Calculated properties

| crystal | symmetry | method | volume [Å³/atom] |
|---|---|---|---|
| monoclinic Cs2NiFeO4 | C2 | r2SCAN+U | 18.1 |